Calculated properties

Calculations on SiIN(C(CH3)(NCH3))(CH3) adsorbed on Sc/Si-terminated ScSi(010) (axes c < a < b) with rev-vdW-DF2 (remark: the program warned about an electronic state; some starts fell apart, so it may be short-lived) yield a d_min(N–Sc), adsorbate N to surface Sc of 2.01 Å, a d_min(C–Sc), adsorbate C to surface Sc of 2.44 Å, a nearest-neighbour distance from adsorbate Si to surface Si of 2.43 Å, a d_min(Si–Sc), adsorbate Si to surface Sc of 2.59 Å, a d_min(I–Sc), adsorbate I to surface Sc of 2.88 Å and a longest C-N bond length in the adsorbate of 1.49 Å.
Calculations on Sc(CH3NCH2)(N(CH3)2)2 adsorbed on the (111) surface of Al3Sc terminated by both Al and Sc with rev-vdW-DF2 yield a d_min(N–Sc), adsorbate N to surface Sc of 2.40 Å, a longest Sc-N bond length in the adsorbate of 2.29 Å, a longest C-N bond length in the adsorbate of 1.48 Å and a d(Sc–C) in the adsorbate of 2.75 Å.